{"formula": "InZr4Se8", "sg": "R-3m", "xc": "r2SCAN+rVV10", "plasma frequency [eV]": 1.98, "rms Fermi velocity [×10⁵ m/s]": 3.53, "resistivity times mean free path [×10⁻¹⁶ Ω m²]": 46.7, "lowest plasma frequency [eV]": 0.75, "highest plasma frequency [eV]": 2.36, "resistivity times mean free path along best axis [×10⁻¹⁶ Ω m²]": 33.2}
{"formula": "Ti6PdGe", "sg": "Pm-3", "xc": "DFT (r2SCAN)", "mean Bader charge (Ti) [e]": 0.71, "mean Bader charge (Pd) [e]": -2.40, "mean Bader charge (Ge) [e]": -1.84}
{"formula": "Fe3Si", "sg": "P4/mmm", "xc": "r2SCAN + spin-orbit coupling", "magnetic anisotropy constant [MJ/m³]": 0.34, "magnetic anisotropy energy [meV per magnetic atom]": 0.033, "magnetic anisotropy field [T]": 0.48, "magnetic hardness parameter": 0.36, "bound on the energy product [kJ/m³]": 506, "spin magnetisation [T]": 1.81, "observed": "Fe3Si (D0_3 (AlFe3 type), Fm-3m): magnetic anisotropy constant 0.0108 MJ/m³ (0 K); Fe3Si (Fm-3m): saturation magnetisation 1.24 T"}
{"formula": "HfTaN3", "sg": "Pnma", "xc": "DFT (r2SCAN)", "bulk modulus [GPa]": 277}
{"formula": "Ti2Ge3", "sg": "Cmce", "xc": "DFT (r2SCAN)", "states at the Fermi level per eV per atom of its element (Ti 3d)": 0.74, "states at the Fermi level per eV per atom of its element (Ge 4s)": 0.020, "states at the Fermi level per eV per atom of its element (Ge 4p)": 0.18}
{"formula": "Ba2Pt4ZnIn3", "sg": "P-4m2", "xc": "DFT (r2SCAN)", "field gradient Vzz (Ba) [×10²¹ V/m²]": -1.82, "field gradient's asymmetry (Ba)": 0.93, "quadrupole coupling size (Ba) [MHz]": 10.4, "highest NQR line (Ba) [MHz]": 5.89, "field gradient Vzz (Zn) [×10²¹ V/m²]": 3.80, "field gradient's asymmetry (Zn)": 0.00}
{"formula": "Mn2VO4", "sg": "P1", "xc": "hybrid DFT (HSE06)", "sizes of the largest moments within atomic spheres (Mn) [μB]": 4.16, "sizes of the largest moments within atomic spheres (V) [μB]": 1.51}
{"formula": "V2B3", "sg": "Cmcm", "xc": "DFT (r2SCAN)", "electrons per atom (filled shells, V 3d)": 3.9, "band centre from the Fermi level (filled shells, V 3d) [eV]": -3.01, "electrons per atom (filled shells, B 2p)": 2.6, "band centre from the Fermi level (filled shells, B 2p) [eV]": -5.69}
{"formula": "V4W3Cr2", "sg": "C2/m", "xc": "DFT (r2SCAN)", "elastic constant (C46) [GPa]": -1.8}
{"formula": "CaRh6SiSb3", "sg": "P-6m2", "xc": "DFT (r2SCAN)", "permittivity at 633 nm (ε1)": 4.1, "permittivity at 633 nm (ε2)": 19}
{"formula": "Rb3LaF7", "sg": "Cm", "xc": "DFT (r2SCAN)", "field gradient Vzz (La) [×10²¹ V/m²]": 6.02, "field gradient's asymmetry (La)": 0.20, "quadrupole coupling size (La) [MHz]": 30.0, "highest NQR line (La) [MHz]": 6.40}
{"formula": "CaY2Ge4O12", "sg": "Cmme", "xc": "r2SCAN shifted to the HSE06 gap", "refractive index at 589 nm (along a)": 1.78, "refractive index at 589 nm (along b)": 1.79, "refractive index at 589 nm (along c)": 1.80}
{"formula": "Cu2Al", "sg": "Cmcm", "xc": "DFT (r2SCAN)", "computed band gap [eV]": 0.00}
{"formula": "BaPdSn4", "sg": "Cmcm", "xc": "DFT (r2SCAN)", "mean Bader charge (Ba) [e]": 1.20, "mean Bader charge (Pd) [e]": -0.83, "mean Bader charge (Sn) [e]": -0.09}
{"formula": "TlMgFeCl5", "sg": "C2/c", "xc": "r2SCAN+U+rVV10", "electron mass (at 4° from c) [m_e]": 16}
{"formula": "La2YAg6", "sg": "P6/mmm", "xc": "DFT (r2SCAN)", "mean Bader basin volume (La) [Å³]": 23.1, "mean Bader basin volume (Y) [Å³]": 17.6, "mean Bader basin volume (Ag) [Å³]": 25.0}